ωB97X-D3(BJ) gives gaseous MoO2HCl⁻ (doublet, anion of: chlorohydridodioxomolybdenum) a Hirshfeld spin population on the H atom of 0.02 and a Hirshfeld spin population on the Cl atom of 0.09.